Calculated properties

When an ordered monolayer of the amine C8H19N (R-NH2 → RNH2*, R = octyl) on bare rutile SnO2(110) (4.66 molecules per nm², 2 per cell) is calculated with r2SCAN+rVV10 on rev-vdW-DF2 geometries (remark: not checked against measurements; sensitive to the slab's thickness; not every molecule is bonded to the surface), the reaction energy per molecule (from the uncoated surface and the gas, negative if favourable) is -1.98 eV.
We ran optB88-vdW on rev-vdW-DF2 geometries on an ordered monolayer of the carboxylic acid C12H24O2 (R-COOH → RCOO* + ½ H2, R = undecyl) on Ag(111) (clean surface) (3.97 molecules per nm², 2 per cell) (remark: not checked against measurements) and found that its reaction energy per molecule (from the uncoated surface and the gas, negative if favourable) is -1.56 eV.
When an ordered monolayer of the thiol C6H6S (R-SH → RS* + ½ H2, R = phenyl) on bare CoSi2(111), ending in a Si-Co-Si trilayer (4.1 molecules per nm², 2 per cell) is calculated with BEEF-vdW on rev-vdW-DF2 geometries (remark: not checked against measurements), the reaction energy per molecule (from the uncoated surface and the gas, negative if favourable) is -1.09 eV and the work function of the uncoated surface is 5.37 eV.
We ran rev-vdW-DF2 on an ordered monolayer of the thiol C10H5F17S (R-SH → RS* + H*, R = 1H,1H,2H,2H-perfluorodecyl, H* on a surface anion) on bare (10$\bar{1}$0)-oriented GaN surface (2.03 molecules per nm², 1 per cell) (remark: not checked against measurements) and found that its reaction energy per molecule (from the uncoated surface and the gas, negative if favourable) is -3.41 eV and its reaction energy per area (from the uncoated surface and the gas, negative if favourable) is -6.9 eV/nm².
We ran rev-vdW-DF2 on an ordered monolayer of the thiol C18H38S (R-SH → RS* + ½ H2, R = octadecyl) on Ti(0001) (clean surface) (5.39 molecules per nm², 2 per cell) (remark: not checked against measurements; r2SCAN+rVV10's magnetism here may be an artefact; without spin, though the layer may be magnetic) and found that its reaction energy per molecule (from the uncoated surface and the gas, negative if favourable) is -4.25 eV and its reaction energy per area (from the uncoated surface and the gas, negative if favourable) is -22.9 eV/nm².
When an ordered monolayer of C6H6O (R-OH → RO* + ½ H2, R = phenyl) on Al(111) (clean surface) (4.84 molecules per nm², 2 per cell) is calculated with BEEF-vdW on rev-vdW-DF2 geometries (remark: not checked against measurements; a thicker slab binds a little more weakly), the reaction energy per molecule (from the uncoated surface and the gas, negative if favourable) is -1.20 eV.
We ran BEEF-vdW on rev-vdW-DF2 geometries on an ordered monolayer of the phosphonic acid C6H7O3P (R-PO(OH)2 → RPO3H* + ½ H2, R = phenyl) on bare θ-TaN(0001), ending in Ta (3.36 molecules per nm², 1 per cell) (remark: not checked against measurements; the uncoated surface has a lower, rebuilt form; a packing that reacted further is lower, so the layer may not last) and found that its reaction energy per molecule (from the uncoated surface and the gas, negative if favourable) is -2.78 eV.
When an ordered monolayer of the thiol C8H18S (R-SH → RS* + ½ H2, R = octyl) on Ni(111) (clean surface) (5.5 molecules per nm², 2 per cell) is calculated with BEEF-vdW on rev-vdW-DF2 geometries (remark: not checked against measurements), the reaction energy per molecule (from the uncoated surface and the gas, negative if favourable) is -1.67 eV and the work function of the uncoated surface is 5.28 eV.
We ran optB88-vdW on rev-vdW-DF2 geometries on an ordered monolayer of the alkyne C6H10 (C-H* + R-C≡CH → C-CH=CHR*, R = butyl) on H-capped diamond(111), each top C atom bonded to exactly one H (4.56 molecules per nm², 1 per cell) (remark: not checked against measurements) and found that its reaction energy per molecule (from the uncoated surface and the gas, negative if favourable) is -1.64 eV.
We ran optB88-vdW on rev-vdW-DF2 geometries on an ordered monolayer of the alcohol C18H38O (R-OH → RO* + H*, R = octadecyl, H* on a surface anion) on bare rutile TiO2(110) (2.61 molecules per nm², 1 per cell) (remark: not checked against measurements; sensitive to the slab's thickness) and found that its reaction energy per molecule (from the uncoated surface and the gas, negative if favourable) is -3.24 eV.
We ran optB88-vdW on rev-vdW-DF2 geometries on an ordered monolayer of the sulfonic acid C8H18O3S (R-SO3H → RSO3* + ½ H2, R = octyl) on bare NiAl(110) (3.46 molecules per nm², 2 per cell) (remark: not checked against measurements) and found that its reaction energy per molecule (from the uncoated surface and the gas, negative if favourable) is -2.87 eV.
When an ordered monolayer of the alcohol C4H10O (R-OH → RO* + H*, R = butyl, H* on a surface anion) on bare tetragonal SrTiO3(001), TiO2-ended (3.3 molecules per nm², 1 per cell) is calculated with rev-vdW-DF2 (remark: not checked against measurements), the reaction energy per molecule (from the uncoated surface and the gas, negative if favourable) is -1.73 eV and the reaction energy per area (from the uncoated surface and the gas, negative if favourable) is -5.7 eV/nm².
We ran optB88-vdW on rev-vdW-DF2 geometries on an ordered monolayer of the amine C6H7N (R-NH2 → RNH2*, R = phenyl) on Ir(111) (clean surface) (3.93 molecules per nm², 2 per cell) (remark: not checked against measurements; a thicker slab probably binds a little more strongly) and found that its reaction energy per molecule (from the uncoated surface and the gas, negative if favourable) is -1.36 eV.
When an ordered monolayer of the silanetriol C6H7F9O3Si (O-H* + R-Si(OH)3 → O-Si(OH)2R* + H2O, R = 1H,1H,2H,2H-perfluorohexyl) on 4H-SiC(0001) slab whose top Si atoms each carry one OH (3.05 molecules per nm², 1 per cell) is calculated with BEEF-vdW on rev-vdW-DF2 geometries (remark: not checked against measurements; on the hexagonally stacked one of this polytype's two terraces; the silanes aren't cross-linked), the reaction energy per molecule (from the uncoated surface and the gas, negative if favourable) is -0.69 eV.
When an ordered monolayer of the aminosilane C16H37NSi (O-H* + R-SiMe2(NMe2) → O-SiMe2R* + HNMe2, R = dodecyl) on hydroxylated wurtzite ZnO(0001), with 5.6 bridging OH per nm² (2.22 molecules per nm², 2 per cell) is calculated with r2SCAN+rVV10 on rev-vdW-DF2 geometries (remark: not checked against measurements; the polar slab has an unscreened field), the reaction energy per molecule (from the uncoated surface and the gas, negative if favourable) is -1.74 eV.
When an ordered monolayer of the sulfonic acid C4H10O3S (R-SO3H → RSO3* + H*, R = butyl, H* on a surface anion) on bare monoclinic ZrO2(-111) (2.25 molecules per nm², 1 per cell) is calculated with rev-vdW-DF2 (remark: not checked against measurements), the reaction energy per molecule (from the uncoated surface and the gas, negative if favourable) is -3.22 eV and the reaction energy per area (from the uncoated surface and the gas, negative if favourable) is -7.3 eV/nm².
We ran r2SCAN+rVV10 on rev-vdW-DF2 geometries on an ordered monolayer of the alcohol C18H38O (R-OH → RO* + H*, R = octadecyl, H* on a surface anion) on bare (100)-oriented MgO surface (3.25 molecules per nm², 2 per cell) (remark: not checked against measurements; protons moved, so the layer isn't quite the equation's product) and found that its reaction energy per molecule (from the uncoated surface and the gas, negative if favourable) is -2.30 eV.
We ran optB88-vdW on rev-vdW-DF2 geometries on an ordered monolayer of the phosphonic acid C6H2F5O3P (R-PO(OH)2 → RPO3H* + ½ H2, R = pentafluorophenyl) on Ta(110) (clean surface) (3.26 molecules per nm², 2 per cell) (remark: not checked against measurements) and found that its reaction energy per molecule (from the uncoated surface and the gas, negative if favourable) is -3.86 eV.
We ran BEEF-vdW on rev-vdW-DF2 geometries on an ordered monolayer of the carboxylic acid C12H25NO2 (R-COOH → RCOO* + H*, R = 11-aminoundecyl, H* on a surface anion) on bare (10$\bar{1}$0)-oriented AlN surface (4.32 molecules per nm², 2 per cell) (remark: not checked against measurements) and found that its reaction energy per molecule (from the uncoated surface and the gas, negative if favourable) is -4.52 eV.
When an ordered monolayer of the carboxylic acid C12H25NO2 (R-COOH → RCOO* + H*, R = 11-aminoundecyl, H* on a surface anion) on bare monoclinic WO3(001) (3.69 molecules per nm², 2 per cell) is calculated with optB88-vdW on rev-vdW-DF2 geometries (remark: not checked against measurements; protons moved, so the layer isn't quite the equation's product), the reaction energy per molecule (from the uncoated surface and the gas, negative if favourable) is -2.74 eV.
We ran rev-vdW-DF2 on an ordered monolayer of the carboxylic acid C7H5F9O2 (R-COOH → RCOO* + ½ H2, R = 1H,1H,2H,2H-perfluorohexyl) on bare RuAl(110) (3.19 molecules per nm², 2 per cell) (remark: not checked against measurements; r2SCAN+rVV10's magnetism here may be an artefact) and found that its reaction energy per molecule (from the uncoated surface and the gas, negative if favourable) is -1.70 eV, its reaction energy per area (from the uncoated surface and the gas, negative if favourable) is -5.4 eV/nm² and its work function of the uncoated surface is 4.96 eV.
When an ordered monolayer of the amine C8H19N (R-NH2 → RNH2*, R = octyl) on bare RuO2(110) (5.1 molecules per nm², 2 per cell) is calculated with optB88-vdW on rev-vdW-DF2 geometries (remark: not checked against measurements; r2SCAN+rVV10's magnetism here may be an artefact; without spin, though the layer may be magnetic), the reaction energy per molecule (from the uncoated surface and the gas, negative if favourable) is -2.28 eV.
When an ordered monolayer of the silanetriol C12H28O3Si (O-H* + R-Si(OH)3 → O-Si(OH)2R* + H2O, R = dodecyl) on hydroxyl-terminated monoclinic HfO$_2$($\bar{1}$11) (2.3 terminal + 2.3 bridging OH per nm²) (2.29 molecules per nm², 1 per cell) is calculated with optB88-vdW on rev-vdW-DF2 geometries (remark: not checked against measurements; the silanes aren't cross-linked; protons moved, so the layer isn't quite the equation's product; includes a rearrangement of the surface), the reaction energy per molecule (from the uncoated surface and the gas, negative if favourable) is -2.93 eV.
We ran BEEF-vdW on rev-vdW-DF2 geometries on an ordered monolayer of the alkyne C10H18 (R-C≡CH → RCC* + ½ H2, R = octyl) on Pt(111) (clean surface) (4.28 molecules per nm², 2 per cell) (remark: not checked against measurements) and found that its reaction energy per molecule (from the uncoated surface and the gas, negative if favourable) is -1.12 eV and its work function of the uncoated surface is 5.92 eV.
We ran rev-vdW-DF2 on an ordered monolayer of the thiol C4H10S (R-SH → RS* + ½ H2, R = butyl) on bare β-Mo$_2$N(001) (5.54 molecules per nm², 1 per cell) (remark: not checked against measurements; r2SCAN+rVV10's magnetism here may be an artefact; the uncoated surface has a lower, rebuilt form) and found that its reaction energy per molecule (from the uncoated surface and the gas, negative if favourable) is -2.25 eV and its reaction energy per area (from the uncoated surface and the gas, negative if favourable) is -12.5 eV/nm².
When an ordered monolayer of the sulfonic acid C8H18O3S (R-SO3H → RSO3* + H*, R = octyl, H* on a surface anion) on bare β-Ga$_2$O$_3$(010) (4.37 molecules per nm², 3 per cell) is calculated with optB88-vdW on rev-vdW-DF2 geometries (remark: not checked against measurements; the uncoated surface has a lower, rebuilt form), the reaction energy per molecule (from the uncoated surface and the gas, negative if favourable) is -3.69 eV.
When an ordered monolayer of the phosphonic acid C10H6F17O3P (R-PO(OH)2 → RPO3* + H2, R = 1H,1H,2H,2H-perfluorodecyl) on Co(0001) (clean surface) (3.17 molecules per nm², 1 per cell) is calculated with r2SCAN+rVV10 on rev-vdW-DF2 geometries (remark: not checked against measurements), the reaction energy per molecule (from the uncoated surface and the gas, negative if favourable) is -2.40 eV and the work function of the uncoated surface is 5.11 eV.
When an ordered monolayer of the phosphonic acid C4H11O3P (R-PO(OH)2 → RPO3H* + ½ H2, R = butyl) on bare Ru(10-10) (4.36 molecules per nm², 1 per cell) is calculated with rev-vdW-DF2 (remark: not checked against measurements), the reaction energy per molecule (from the uncoated surface and the gas, negative if favourable) is -2.65 eV, the reaction energy per area (from the uncoated surface and the gas, negative if favourable) is -11.5 eV/nm² and the work function of the uncoated surface is 5.10 eV.
We ran rev-vdW-DF2 on an ordered monolayer of the alkyne C14H26 (R-C≡CH → RCC* + ½ H2, R = dodecyl) on Rh(111) (clean surface) (5.36 molecules per nm², 1 per cell) (remark: not checked against measurements) and found that its reaction energy per molecule (from the uncoated surface and the gas, negative if favourable) is -2.83 eV, its reaction energy per area (from the uncoated surface and the gas, negative if favourable) is -15.2 eV/nm² and its work function of the uncoated surface is 5.46 eV.
We ran BEEF-vdW on rev-vdW-DF2 geometries on an ordered monolayer of the amine C8H19N (R-NH2 → RNH2*, R = octyl) on unpassivated (0001) face of hexagonal La$_2$O$_3$ (3.74 molecules per nm², 2 per cell) (remark: not checked against measurements) and found that its reaction energy per molecule (from the uncoated surface and the gas, negative if favourable) is -0.92 eV.
We ran r2SCAN+rVV10 on rev-vdW-DF2 geometries on an ordered monolayer of the alkene C20H40 (Ge-H* + R-CH=CH2 → Ge-CH2CH2R*, R = octadecyl) on Ge(111), with one H on each top Ge atom (4.81 molecules per nm², 2 per cell) (remark: not checked against measurements) and found that its reaction energy per molecule (from the uncoated surface and the gas, negative if favourable) is -2.98 eV.
We ran BEEF-vdW on rev-vdW-DF2 geometries on an ordered monolayer of the amine C4H11N (R-NH2 → RNH2*, R = butyl) on Nb(110) (clean surface) (3.72 molecules per nm², 2 per cell) (remark: not checked against measurements) and found that its reaction energy per molecule (from the uncoated surface and the gas, negative if favourable) is -0.88 eV and its work function of the uncoated surface is 4.67 eV.